{"formula": "Ge5TeS9", "sg": "P-4, No. 81", "xc": "DFT-r2SCAN", "bulk modulus [GPa]": 23}
{"formula": "Ti2RuIr2Ge2", "sg": "I-42d, No. 122", "xc": "DFT-r2SCAN", "bulk modulus [GPa]": 217}
{"formula": "ThCu2Si2", "sg": "I4/mmm", "xc": "DFT-r2SCAN", "bulk modulus [GPa]": 138}
{"formula": "Li4CaO", "sg": "P4/nmm, No. 129", "xc": "DFT-r2SCAN", "bulk modulus [GPa]": 25}